Calculated properties

LuCuGa3 (I4mm), element: Cu, temperature: 800, vacancies: 2 | PET-MAD, by classical dynamics (remark: an upper limit) | log10 of the Cu tracer diffusion coefficient (or its upper bound) at 800 K with 2% Cu vacancies, from MD with a universal interatomic potential -8.00 cm²/s